Task: estimate the PBEsol ΔSCF on r2SCAN+rVV10 geometries result for an F atom (bonded to Ta, and to Ir of the surface; one of 2 alike) of intact adsorbed TaF5 on Ir(111) (clean surface) (adsorption density 0.98 nm⁻²) (remark: its lab check passed, but had no case like this).
Answer: EB(F 1s) (EF = 0, calibrated to one experimental line) 684.02 eV

Task: estimate the r2SCAN ΔSCF on r2SCAN+rVV10 geometries result for an F atom (bonded to Mo; F-Mo 1.81 Å; one of 2 alike) of intact adsorbed MoF6 on β-Ga2O3 (010) surface without adsorbates (adsorption density 0.73 nm⁻²) (remark: its lab check passed, but had no case like this; the surface is metastable, as it has a lower form; partly dissociated, with a bond stretched by over 18%; at best metastable, as a reacted form is lower; a bond of the surface opens; less sure, as electrons probably drifted into a level that the hole pulls down).
Answer: F 1s binding energy (referenced to the vacuum level of the adsorbate-free surface, calibrated to one measured line) 690.94 eV

Task: estimate the PBEsol ΔSCF on r2SCAN+rVV10 geometries result for an F atom (bonded to Ti, and to Al of the surface; one of 3 alike) of intact adsorbed TiF4 on bare, unpassivated (0001) surface of the α polymorph of Al2O3 (adsorption density 0.73 nm⁻²) (remark: its lab check passed, but had no case like this; partly dissociated, with a bond stretched by over 18%).
Answer: F 1s binding energy (referenced to the vacuum level of the adsorbate-free surface, calibrated to one measured line) 691.14 eV

Q: What does r2SCAN ΔSCF on r2SCAN+rVV10 geometries give for an F atom (bonded to Ti of the surface) of reacted TaF5 (split into F4Ta (on Si and Ti) and F (on Ti)) on clean C54-TiSi2(001) (adsorption density 0.64 nm⁻²) (remark: its lab check passed, but had no case like this; the thin slab distorts; the surface is metastable, as it has a lower form; other products may be lower)?
A: The EB(F 1s) (EF = 0, calibrated to one experimental line) is 683.65 eV.

Task: estimate the r2SCAN ΔSCF on r2SCAN+rVV10 geometries result for an F atom (bonded to H, and to Al of the surface) of intact adsorbed HF on AlN(0001) slab with three F adatoms per four first-layer Al atoms (adsorption density 1.00 nm⁻²) (remark: its lab check passed, but had no case like this; the slab has an unscreened polarization field; partly dissociated, with a bond stretched by over 18%; the slab's own field lowers the top's lines by roughly 0.55 eV against the substrate's; a bond of the surface opens).
Answer: F 1s binding energy (referenced to the vacuum level of the adsorbate-free surface, calibrated to one measured line) 693.00 eV

Q: What does r2SCAN ΔSCF on r2SCAN+rVV10 geometries give for an F atom (in a molecule with no bond to the surface; bonded to C; one of 3 alike) of intact adsorbed CF3COOH on silicon (100) surface (2×1) whose dimers each carry one hydrogen atom and one OH group, with all the groups on the same side of the row (adsorption density 0.85 nm⁻²) (remark: the surface is metastable, as it has a lower form; at best metastable, as a reacted form is lower)?
A: The F 1s binding energy (referenced to the vacuum level of the adsorbate-free surface, calibrated to one measured line) is 693.15 eV.

Task: estimate the PBEsol ΔSCF on HSE06 geometries result for an added F atom (bonded to 1 Si at 1.64 Å and 1 In at 2.30 Å with an angle of 130°; 0.5 Å into the amorphous SiO2 from the interface) at an O vacancy with added F (charge +1; 0.5 Å into the amorphous SiO2 from the interface) in a stack of amorphous SiO2 on amorphous InGaZnO4 (model 2) (remark: atoms' shifts narrowly missed their lab check; one small model of the interface; includes a wider rearrangement of the stack).
Answer: F 1s core level to amorphous InGaZnO4 VBM energy separation (calibrated to one measured peak) 686.19 eV

Q: What does HSE06 ΔSCF on r2SCAN+rVV10 geometries give for an F atom (bonded to C; F-C 1.35 Å) of intact adsorbed hexafluorobutadiene on fluorinated monoclinic HfO2(-111), with 18.3 F per nm² (coverage 0.76 per nm²) (remark: its lab check passed, but had no case like this; the surface is metastable, as it has a lower form)?
A: The F 1s binding energy (referenced to the vacuum level of the adsorbate-free surface, calibrated to one measured line) is 693.13 eV.

Q: What does PBEsol ΔSCF on HSE06 geometries give for an added F atom (bonded to 1 Al at 1.74 Å and 1 Ga at 1.93 Å with an angle of 112°; 1.0 Å into the amorphous Al2O3 from the interface) at an O vacancy with added 2 F (charge 0; 2.4 Å into the amorphous Al2O3 from the interface) in a stack of amorphous Al2O3 on amorphous InGaZnO4 (remark: atoms' shifts narrowly missed their lab check; one small model of the interface)?
A: The core-level F 1s binding energy (on a scale that puts the mean O 1s line of the amorphous Al2O3 at 531 eV, calibrated to one measured line of each element) is 686.53 eV.

Task: estimate the HSE06 ΔSCF on r2SCAN+rVV10 geometries result for an F atom (bonded to B, and to Zn of the surface; one of 2 alike) of intact adsorbed BF3 on (0001)-oriented wurtzite-phase ZnO, surface-hydroxylated to 5.6 bridging OH groups/nm² (adsorption density 0.92 nm⁻²) (remark: its lab check passed, but had no case like this; the slab has an unscreened polarization field; the slab's own field lowers the top's lines by roughly 0.2 eV against the substrate's; a bond of the surface opens).
Answer: F 1s binding energy (referenced to the vacuum level of the adsorbate-free surface, calibrated to one measured line) 689.28 eV

Q: What does r2SCAN ΔSCF on r2SCAN+rVV10 geometries give for an F atom (bonded to W, and to Ga of the surface; F-W 2.07 Å, F-surface Ga 1.98 Å) of intact adsorbed WF6 on clean GaN(10-10) surface (adsorption density 1.01 nm⁻²) (remark: its lab check passed, but had no case like this; partly dissociated, with a bond stretched by over 18%)?
A: The F 1s binding energy (referenced to the vacuum level of the adsorbate-free surface, calibrated to one measured line) is 690.52 eV.

Q: What does PBEsol ΔSCF on r2SCAN+rVV10 geometries give for an F atom (bonded to Mo; F-Mo 1.84 Å; one of 2 alike) of intact adsorbed MoF6 on (001)-oriented anatase TiO2 after surface hydroxylation (4.7 × 10¹⁴ terminal OH groups/cm²) (adsorption density 0.78 nm⁻²) (remark: its lab check passed, but had no case like this; the real surface's full reconstruction is left out; at best metastable, as a reacted form is lower; less sure, as electrons probably drifted into a level that the hole pulls down)?
A: The F 1s binding energy (referenced to the vacuum level of the adsorbate-free surface, calibrated to one measured line) is 690.40 eV.